Compound; Space group; Method; Result; experiment
VLi₂O₂; P-3m1, No. 164; r2SCAN+U; "density 3.68 g cm⁻³; decomposition energy (negative if stable) 67 meV per atom"; -
Sc₂PSe; P4/mmm, No. 123; DFT-r2SCAN; "density 4.26 g cm⁻³; decomposition energy (negative if stable) 61 meV per atom; cohesive energy (E_coh) 5.29 eV/atom; DOS at the Fermi level 0.36 per eV per atom"; -
NiSc₂As₂; P6₃/mmc, No. 194; DFT-r2SCAN; "density 5.58 g cm⁻³; decomposition energy (negative if stable) 33 meV per atom; cohesive energy (E_coh) 4.94 eV/atom; DOS at the Fermi level 0.24 per eV per atom"; -
Li₅SbO₅; C2/m, No. 12; DFT-r2SCAN; "density 3.59 g cm⁻³; decomposition energy (negative if stable) 31 meV per atom; cohesive energy (E_coh) 4.23 eV/atom"; -
Ir₂KAs₂; I4/mmm, No. 139; DFT-r2SCAN; "density 8.80 g cm⁻³; decomposition energy (negative if stable) -93 meV per atom; cohesive energy (E_coh) 4.70 eV/atom; DOS at the Fermi level 0.25 per eV per atom"; -
BaI₂O₆; C2, No. 5; r2SCAN+rVV10; "density 4.79 g cm⁻³; decomposition energy (negative if stable) 107 meV per atom; cohesive energy (E_coh) 3.56 eV/atom"; BaI2O6 (C2/c): density = 5.23 g/cm³ (293 K)
TaKO₃; Pm-3m, No. 221; DFT-r2SCAN; "density 7.01 g cm⁻³; decomposition energy (negative if stable) -86 meV per atom; cohesive energy (E_coh) 6.39 eV/atom"; density = 7.022 g/cm³ (cubic perovskite, calculated from crystal structure)
Na₆SrCaFe₄P₆O₂₄; R-3, No. 148; r2SCAN+U; "density 3.43 g cm⁻³; decomposition energy (negative if stable) 48 meV per atom"; -